DFT results

vdW-DF3-opt1 predicts that Al3Cu2NiZrSc2 in Amm2 has an electronic density of states near the Fermi level (within about 0.4 eV) of 0.585 states/eV per atom.
HSE12 predicts that a neutral Fe-on-Co antisite in BaFeCoP2 in I-4m2 (25-atom cell) has an electronic density of states near the Fermi level (within about 0.4 eV) of 0.210 states/eV per atom.
r²SCAN gives Cd substituting for Al in In2Al in C2/c (1 in 8) (remark: doubtful) an electronic density of states near the Fermi level (within about 0.4 eV) of 0.387 states/eV per atom.
HSE predicts that In2Ag2Cu4Au in C2/m has an electronic density of states near the Fermi level (within about 0.4 eV) of 0.228 states/eV per atom.
GGA-PBEsol gives GaY4TeSe2 in P2/m an electronic density of states near the Fermi level (within about 0.4 eV) of 0.396 states/eV per atom.
GAM gives Cu3Pt2Co2 in R3m an electronic density of states near the Fermi level (within about 0.4 eV) of 0.925 states/eV per atom, a spin polarisation near the Fermi level of -62.15 % and a largest local spin magnetic moment μ_spin of 2.003 μ_B.
rVV10 predicts that Ga_Ge (next to 3 Hf and 6 Rh) in RhHfGe in P31m (1 out of 9) has an electronic density of states near the Fermi level (within about 0.4 eV) of 0.592 states/eV per atom.
GGA-PBEsol predicts that v_Zn[0] in ZnAuNb4C2 in P-6m2 (periodic cell with 32 atoms) has an electronic density of states near the Fermi level (within about 0.4 eV) of 0.536 states/eV per atom.
HSE gives Ir substituting for Co in Ti4CoAl3 in Cm (1 in 5) an electronic density of states near the Fermi level (within about 0.4 eV) of 0.548 states/eV per atom.
GGA-PBEsol gives Zr2ScP in Cmcm an electronic density of states near the Fermi level (within about 0.4 eV) of 0.891 states/eV per atom.
HSE predicts that Ni substituting for Au in Au3Cu in Pm-3m (1 in 24) has an electronic density of states near the Fermi level (within about 0.4 eV) of 0.225 states/eV per atom.
GGA-PBEsol predicts that SbRh3 in Pm-3m has an electronic density of states near the Fermi level (within about 0.4 eV) of 0.795 states/eV per atom.
GGA-PBEsol gives Co7Ge2Si2 in P-6m2 an electronic density of states near the Fermi level (within about 0.4 eV) of 1.140 states/eV per atom, a spin polarisation near the Fermi level of -18.92 % and a largest local spin magnetic moment μ_spin of 0.790 μ_B.
r2SCAN+SOC predicts that v_Ir[0] (site 1 of 3) in Ir5Ca2B4 in Fmmm (periodic cell with 44 atoms) has an electronic density of states near the Fermi level (within about 0.4 eV) of 0.217 states/eV per atom.
r²SCAN predicts that Ga substituting for Sn (site 2 of 2) in MgSn3 in I4/mmm (1 in 24) has an electronic density of states near the Fermi level (within about 0.4 eV) of 0.464 states/eV per atom.
GGA-PBEsol predicts that Cu12WZn2 in C2/m has an electronic density of states near the Fermi level (within about 0.4 eV) of 0.455 states/eV per atom, a spin polarisation near the Fermi level of -0.28 %, a largest local spin magnetic moment μ_spin of 0.245 μ_B and a mixing energy relative to WCu4 and ZnCu4 in the R-3m structure of 92.58 meV per atom.